We ran LDA on a two-dimensional structure of HfW₂S₃Se₃ (both in-plane lattice constants changed by +1.5%) (remark: doubtful) and found that its IP is 5.86 eV.
When a two-dimensional structure of Al₂BN₃ is calculated with HSE06@PBE, the IP is 6.19 eV.
We ran PBE on a two-dimensional structure of CoCl₂ (uniaxial strain of +2% in the sheet plane, transverse to the shortest primitive vector, no Poisson relaxation) and found that its IP is 6.32 eV.
When a sheet of CdI2 is calculated with PBEsol, the IP is 6.25 eV.
We ran HSE06@PBE on a two-dimensional structure of PbZrBr₆ (both in-plane lattice constants changed by -3%) and found that its IP is 7.43 eV.
We ran PBEsol on a two-dimensional structure of SnSSe (remark: doubtful) and found that its IP is 6.00 eV.
We ran r2SCAN+rVV10 on a two-dimensional structure of BiSb₃Se₂Te₄ (uniaxial strain of +1.6% in the sheet plane, transverse to the shortest primitive vector, no Poisson relaxation) and found that its IP is 5.16 eV.
When a two-dimensional structure of AlTaSe₂Te₂ (uniaxially strained by +3% along a shortest lattice vector, transverse dimensions unchanged) is calculated with PBE (remark: doubtful), the IP is 4.86 eV.
We ran HSE06@PBE on a two-dimensional structure of MoSeTe and found that its IP is 5.08 eV.
When a sheet of PbFI (+0.75% biaxial strain in its plane) is calculated with r2SCAN, the IP is 6.92 eV.
We ran HSEsol on a two-dimensional structure of In₂GaSb₃S₉ (remark: doubtful) and found that its IP is 5.97 eV.
We ran PBE+D2 on a two-dimensional structure of GeSb₂Te₄ (remark: doubtful) and found that its IP is 4.56 eV.